| Formula | Symmetry | Method | Result |
|---|---|---|---|
| zirconium hafnium tantalum nitride ZrHf₂TaN₄ | P2/m | r2SCAN+rVV10 | density of states within about 0.2 eV of the Fermi energy 0.342 states/eV per atom |
| ordered InP₀.₅As₀.₂₅Sb₀.₂₅ | P3m1 | PBEsol | E_form -0.13 eV per atom |